Simulation summary

Ba3SrTi4O12 in I4mm, No. 107 by r2SCAN => density 5.77 g/cm³, energy above competing phases 6 meV/atom, cohesive energy 6.45 eV/atom
chalcopyrite cadmium tin arsenide, (0 0 1) surface by r2SCAN => surface energy 0.62 J/m²